Computed values

With hybrid DFT (HSE06), we obtain for the (100) surface of Ti2Co2Pd (P4/mbm) (10.1 Å film) (remark: doubtful: it includes the strain energy of another functional's geometry) a surface energy per unit area of 2.23 J/m^2. With MACE-MPA-0 (machine-learned potential), we obtain for a neutral Sc vacancy (site 2 of 2) in Y₂Sc₄InN₇ (R3̄m) (42-atom cell, from the pure elements) a defect formation energy of 7.19 eV.